Simulation summary

- scandium indium sulfide ScInS2 (R-3m), missing In atom, growth conditions most conducive to defect formation: r2SCAN with HSE06 band edges formation energy with the Fermi level at midgap -0.33 eV
- barium strontium arsenide Ba2Sr3As4 (P21/c), Se on the As site, Wyck. 4e, frac. coords 0.4 0.53 0.68, defect's lowest-energy growth limit: r2SCAN+rVV10 with HSE06 band edges (remark: further charges may be stable) formation energy with the Fermi level at midgap 0.20 eV
- cadmium beryllium sulfide Cd4BeS5 (I-4), interstitial S, growth conditions most conducive to defect formation: r2SCAN with HSE06 band edges formation energy with the Fermi level at midgap 1.88 eV
- MgGeTe2 (R-3m), V on Mg's site, in the growth that favours it most: r2SCAN+rVV10 with HSE06 band edges formation energy with the Fermi level at midgap 0.37 eV
- bismuth indium gallium sulfide BiIn2GaS6 (P21/m), interstitial H, growth conditions most conducive to defect formation: r2SCAN+rVV10 with HSE06 band edges formation energy with the Fermi level at midgap 0.96 eV
- α-Al2O3, interstitial N, growth conditions most conducive to defect formation: r2SCAN with HSE06 band edges (remark: further charges may be stable) formation energy with the Fermi level at midgap 8.15 eV
- yttrium hafnium oxide Y4Hf3O12 (P-1), interstitial O, growth conditions most conducive to defect formation: r2SCAN with HSE06 band edges formation energy with the Fermi level at midgap -0.42 eV
- Cu2CdGeSe3S (Cm), Sb on the Ge site, growth conditions most conducive to defect formation: r2SCAN with HSE06 band edges formation energy with the Fermi level at midgap 1.05 eV